Computed values

With TPSS, we obtain for a free-standing 2D crystal of indium(II) sulfide (uniaxial ΔL/L<sub>0</sub> = -1.5% along the in-plane direction orthogonal to a shortest lattice vector) an electron band mass of 0.26 m₀.